Computed values

Within r2SCAN+rVV10//rev-vdW-DF2, the reaction Ir(MeCp)(chd)* + O* → Ir(cyclo[C(CH2)CHCHCHCH])(chd)* + OH* on Ir(111) precovered with 5.0 O per nm² (1.61 nm² cell, chd: 1,3-cyclohexadiene) (remark: the same calculation in rev-vdW-DF2 missed its lab check on clean surfaces' barriers; the clean surface's cell may differ in width) is found to have an E_TS(covered) − E_TS(clean), both relative to the gas phase of 0.28 eV. Within RPBE on rescaled rev-vdW-DF2 geometries, Hf-doped Ru(10-10) (one substitutional Hf in the topmost layer) (remark: the same calculation in rev-vdW-DF2 missed its lab check on pure metals) is found to have a substitution energy of Hf for Ru relative to bulk Hf and bulk Ru of -1.61 eV and an energy change on moving the impurity to this site from an equivalent site 4.6 Å below the surface of -0.94 eV. An In atom (neighbours O at 2.07, 2.12, 2.19, 2.23 and 2.35 Å; H at 1.91 Å; nearest metal Zn at 2.96 Å; 1.91 Å from the defect) at interstitial H (charge 0; as H on metal; nearest metals Zn at 1.7 Å, In at 1.9 Å, Ga at 2.8 Å, Zn at 2.8 Å and In at 2.9 Å) in amorphous-phase InGaZnO4 was studied in HSE06 on r2SCAN geometries (remark: a learned potential made the glass; the structure isn't a minimum in HSE06; this form is never the stable one in HSE06), where its s-like net spin within the atom's PAW radius equals -0.004 electrons, its α minus β p-electron population in the atom's PAW sphere equals 0.005 electrons and its d-orbital spin population in the atom's PAW sphere equals 0.026 electrons. Substitutional Cu on the Hf site in monoclinic HfO2 (charge -2, spin 1/2, about C1 symmetry, nucleus: O with 1 Cu at 1.91 Å and 2 Hf at 1.99 to 2.09 Å, 1.91 Å from the atom with the most spin) was studied in DD-PBE0 on HSE06 geometries, where its isotropic ¹⁷O HFCC equals -43.2 MHz, its b(¹⁷O) in A∥ = a + 2b equals -10.8 MHz, its C_Q(¹⁷O) equals -2.49 MHz and its integrated spin magnetization in the atom's Voronoi volume equals 0.060 electrons. Interstitial H in c-BN (charge 0, spin 1/2, about C3v symmetry, nucleus: B with 4 N at 1.54 to 1.57 Å, 2.23 Å from the atom with the most spin, mean of 3 alike) was studied in HSE (remark: in a test radical the isotropic part was over 25% off the all-electron value), where its ¹¹B Fermi contact term A_iso equals 14.6 MHz and its A_dip(¹¹B) (A∥ = A_iso + 2A_dip) equals -0.99 MHz. interstitial H in amorphous In-Ga oxide (In:Ga = 3:1) (180-atom sample no. 6, Fermi level at the conduction band minimum, against ½H2) was studied in HSE06 (relaxed in HSE06) (remark: a learned potential made the glass; the activation energy is too high, to judge by measurements), where its E_form,min + E_mig (long-range), charge +1 equals 0.00 eV. the gas-phase reaction AlCl2(NEt2) → AlHCl2 + EtN=CHMe was studied in ωB97M-V//PBE0-D3(BJ) (remark: not checked against measurements; the saddle lies below the separated products), where its one-step activation enthalpy at 298 K equals 139.4 kJ/mol, its Δ‡G (one step, 298 K, 1 bar) equals 142 kJ/mol, its Δ‡G (one step, 500 K, 1 bar) equals 143 kJ/mol and its Δ‡G (one step, 700 K, 1 bar) equals 143 kJ/mol. Within r2SCAN+rVV10, (benzene)(1,3-cyclohexadiene)ruthenium adsorbed on TiN(111), with a full layer of NH in the places of the next N (molecularly adsorbed at 1.08 per nm²) (remark: an idealized termination) is found to have a surface distortion energy of 0.03 eV, a ΔE_def of the adsorbate of 0.00 eV, an interaction energy between the deformed adsorbate and the deformed surface of -0.69 eV and a change in nonlocal dispersion energy on adsorption of -0.55 eV. wz-Zn0.67Mg0.33O with Al and compensating vacancies on 8.33% and 4.17% of the cation lattice sites, respectively (0 GPa, Zn26Mg16Al4O48 quasirandom supercell, single configuration) was studied in GGA-PBEsol (remark: the same calculation in HSE06 missed its lab check), where its calculated energy gap (counting any defect levels) equals 1.1 eV. the P21/c monoclinic phase of HfO2 with Ti dopants occupying 6.25% of cation sites (coherent with the (111) plane of the polar phase at +2% biaxial strain, in its own most stable orientation, one SQS supercell (Hf30Ti2O64)) was studied in r²SCAN (remark: not checked against measurements), where its calculated energy gap (counting any defect levels) equals 3.5 eV. Within GGA-PBEsol, a free-standing 1.22 nm thick (111) film of CoAl in Pm-3m (15 atomic layers, both faces Al-terminated, 300 K, current along [10-1]) (remark: not checked against measurements) is found to have a ballistic electrical conductance per unit transverse length of 8.06 G₀/nm, a Sharvin conductance per unit cross section G_Sh/A of 0.511 ×10¹⁵ S/m², a bulk-normalized ballistic conductance per area of 1.17 and a ratio of electrical conductivity to that of the bulk for a common constant relaxation time of 0.967. Within PBEsol ΔSCF on HSE06 geometries, the mean line of the regular O atoms inside the rutile SnO2 in a stack of amorphous SiO2 on rutile SnO2(101) (remark: one small model of the interface) is found to have a core-level O 1s binding energy (from the valence band maximum of rutile SnO2, calibrated to one measured line) of 528.87 eV. Within ωB97M-V//ωB97X-D3(BJ), ion-pair production in the gas phase (e + FeI(CO)2 → CO⁺ + FeI(CO)⁻ + e) (remark: not checked against measurements; unsure, as CCSD(T) disagrees; spin-contaminated) is found to have a thermochemical threshold at 0 K of 13.50 eV. The reaction AsH3(g) + H* → AsH2* + H2(g) (exchange with a surface group; the two bonds swap partners) at a surface Ge atom on H-terminated Ge(110) (1.36 nm² supercell) was studied in ωB97M-V//r2SCAN+rVV10 with a CCSD(T) cluster correction (remark: not checked against measurements), where its transition-state energy relative to the adsorbed state equals 2.26 eV, its transition-state energy relative to the separated reactants equals 2.07 eV, its reverse barrier from the adsorbed products equals 2.61 eV and its overall activation energy, largest rise from any state to a later one, with desorption included equals 2.26 eV. Within r2SCAN+rVV10, wurtzite GaN with Y on 16.7% of the cation sites ((0001) film at 0% biaxial strain, one quasi-random Ga40Y8N48 cell) is found to have an average Born effective charge of Ga perpendicular to the c axis of 2.67 e, a mean Born dynamical charge of Ga along [0001] or [001] (c axis) of 2.77 e, an average Born effective charge of Y perpendicular to the c axis of 3.22 e, a mean Born dynamical charge of Y along [0001] or [001] (c axis) of 3.49 e, an average Born effective charge of N perpendicular to the c axis of -2.76 e and a mean Born dynamical charge of N along [0001] or [001] (c axis) of -2.89 e. A C atom (in a molecule with no bond to the surface; bonded to 4 C) of intact adsorbed dicobalt hexacarbonyl tert-butylacetylene on a-SiO2 (4.1 OH/nm²) (θ = 0.69 nm⁻²) was studied in r2SCAN+rVV10 (remark: one small patch, and a learned potential made the glass; the surface is metastable, as it has a lower form), where its min. C-C bond distance equals 1.50 Å, its max. C-C bond distance equals 1.54 Å and its height above the topmost non-hydrogen atom of the adsorbate-free surface equals 0.4 Å. extra H atom at an interstitial site near the amorphous HfO2/amorphous InGaZnO4 interface (host a-HfO2, depth from interface 2: 3.7 Å, bonded neighbors: 1 O at q = +1, 2 Hf at q = -1) was studied in HSE (remark: one site in one model; shallow levels aren't counted), where its most stable charge state over the full E_F range of the a-InGaZnO4 bandgap equals 1 e. gaseous NEtMe (name: ethylmethylaminyl radical) was studied in ωB97M-V without VV10//ωB97X-D3(BJ) (remark: not checked against measurements), where its isotropic static electronic polarizability equals 7.40 Å^3. gaseous Ir(SiH3)(CO)3 (name: tricarbonyl(silyl)iridium) was studied in ωB97M-V//ωB97X-D3(BJ), where its energy change of the cation on relaxation from the neutral geometry equals -0.43 eV and its ΔE_relax (anion, neutral geometry → anion geometry) equals -0.31 eV. An In atom (bonded to 6 O; 3.81 Å from the defect) at an O vacancy holding one H (charge +1; as H on metal; the missing O was bonded to 2 In and 2 Ga; nearest metals Ga at 1.8 Å, Ga at 2.1 Å, In at 2.5 Å, In at 2.5 Å and Zn at 3.2 Å) in amorphous 4:2:3 indium-gallium-zinc oxide was studied in r²SCAN (remark: such values missed their lab check, which had only other elements; a learned potential made the glass), where its C_Q(¹¹⁵In) equals 174 MHz and its asymmetry parameter η of the electric field gradient tensor equals 0.40. An O atom (bonded to 3 In and 1 Zn; 3.47 Å from the defect) at an O vacancy (charge +2; the missing O was bonded to 3 In and 1 Zn; nearest metals In at 2.4 Å, In at 2.4 Å, In at 2.5 Å, Zn at 2.5 Å and Zn at 3.2 Å) in amorphous 4:1:1 indium-gallium-zinc oxide was studied in LAK on r2SCAN geometries (remark: such values missed their lab check; a learned potential made the glass), where its ¹⁷O quadrupolar coupling constant C_Q equals -1.48 MHz. the elementary step *SiBr → *Br + *Si on the Si-terminated tetragonal WSi2(112) surface was studied in harmonic transition-state theory on rev-vdW-DF2 (remark: this method missed its lab check on barriers), where its log10 k_fwd (s⁻¹) at 200 °C equals 10.5, its log10 k_fwd (s⁻¹) at 300 °C equals 10.9, its log10 k_fwd (s⁻¹) at 400 °C equals 11.1 and its lg(k_rev/s⁻¹) at 300 °C, site-normalised, unit coverages equals 5.3. Interstitial O in bixbyite In2O3 in Ia-3 (charge 0) was studied in r²SCAN, where its Bader effective charge of an individual In atom at a distance of 2.8 Å from the defect center equals 1.94 e, its O Bader charge (mean of 2 atoms, 2.9 Å from defect centre) equals -1.28 e, its Bader effective charge of an individual O atom at a distance of 3.1 Å from the defect center equals -1.29 e, its In Bader charge (mean of 2 atoms, 3.2 Å from defect centre) equals 1.94 e, its Bader effective charge of an individual In atom at a distance of 3.3 Å from the defect center equals 1.94 e and its Bader effective charge of an individual O atom at a distance of 3.6 Å from the defect center equals -1.28 e. Within optB88-vdW//rev-vdW-DF2, RhCl on the (111) surface of rhodium (remark: the same calculation in rev-vdW-DF2 missed its lab check) is found to have a formation energy, ΔE_form, using solid Rh, HCl gas and H2 gas as references of 0.12 eV. Within ωB97M-V/C-PCM//B3LYP-D4, the H2O + Ge(OH)3(OGeH3) reaction yielding GeH3(OH) + Ge(OH)4 in water (in pure water, 1 M undissociated molecules, continuum solvation only) (remark: checked against only a few measurements) is found to have a reaction free energy at 25 °C of 0.5 kJ/mol. Within r2SCAN+rVV10, ZnEt2 adsorbed on θ-TaN(0001), with a full layer of NH in the places of the next N (molecularly adsorbed at 1.12 per nm²) (remark: an idealized termination) is found to have a surface distortion energy of 0.01 eV, a ΔE_def of the adsorbate of 0.01 eV, an interaction energy between the deformed adsorbate and the deformed surface of -0.64 eV and a change in nonlocal dispersion energy on adsorption of -0.44 eV. the gas-phase dissociation NsBu2 → CH3CHNCH(CH3)CH2CH3 + C2H5 (parent molecule: di-sec-butylaminyl radical) was studied in PBE0-D3(BJ)//ωB97X-D3(BJ) (remark: not checked against measurements), where its ΔE_diss(0 K) equals 0.83 eV. Mo-site In at the energy barrier top for 1/2[1-11] shear on (110) in Mo in Im-3m was studied in r²SCAN (remark: not checked against measurements), where its ΔE_seg (site adjacent to the fault plane, nearest position, negative = segregation favored) equals -0.687 eV and its change in fault energy per 1% of sites, estimated for a dilute random solid solution equals -26.4 mJ/m². Within r2SCAN+rVV10//rev-vdW-DF2, Mo((CH3)3CN)2(N(CH3)2)2 adsorbed on Si-terminated tetragonal MoSi2(112) precovered with 15.7 Si per nm² (1.65 nm² cell) (remark: the same calculation in rev-vdW-DF2 missed its lab check on clean surfaces; the surface itself rearranges; the layer rearranges into a lower form than its reference; the search may have missed a lower arrangement of the layer; the layer is metastable) is found to have an adsorption energy E_ads (negative = bound) of -3.34 eV. Within HSE06 (partly with r2SCAN force constants) + T-matrix and Boltzmann transport, interstitial Fe in diamond (C) (q = -1, S = 1/2, n_def = 1 × 10²⁰ cm⁻³, no scattering by free electrons or holes) (remark: the same calculation in r2SCAN missed its lab check on dopants that give free carriers; leaves out scattering by the defect's spin or reorientation; rough, as its spin state depends on the k-points) is found to have a mean phonon-defect scattering rate τ⁻¹ at 4 THz from the force-constant perturbation V_K alone of 18 ns⁻¹, a mean phonon-defect scattering rate τ⁻¹ at 6 THz from the force-constant perturbation V_K alone of 560 ns⁻¹, a mean phonon-defect scattering rate τ⁻¹ at 8 THz from the force-constant perturbation V_K alone of 140 ns⁻¹, a mean phonon-defect scattering rate τ⁻¹ at 12 THz from the force-constant perturbation V_K alone of 140 ns⁻¹, a mean phonon-defect scattering rate τ⁻¹ at 16 THz from the force-constant perturbation V_K alone of 240 ns⁻¹ and a mean phonon-defect scattering rate τ⁻¹ at 24 THz from the force-constant perturbation V_K alone of 200 ns⁻¹. The reaction MoOF4 → MoF4* + O* at a full inhibitor layer of aniline (bound by aniline → C6H6N* + ½ H2; 2.0 per nm²), less one molecule per cell, on bare W(110) (1.48 nm² cell, gas at 10 Pa) was studied in transition-state theory on rev-vdW-DF2//r2SCAN+rVV10 (remark: not checked against measurements; with estimated vibrations), where its log10 of the net rate per site in s⁻¹ at 250 °C, ignoring competing reactions equals 4.2, its log10 of the net rate per site in s⁻¹ at 400 °C, ignoring competing reactions equals 4.1 and its log10 of the net rate per site in s⁻¹ at 550 °C, ignoring competing reactions equals 3.9. a freestanding ZnO thin film with (100) surfaces and 5 cation layers derived from the Fm-3m rocksalt structure (uncovered surfaces) was studied in r2SCAN+rVV10 (remark: not checked against measurements; the k-mesh can miss a band edge), where its mean IE of the two faces equals 5.25 eV, its mean electron affinity of the two faces equals 3.89 eV and its calculated energy gap (counting any surface states) equals 1.4 eV.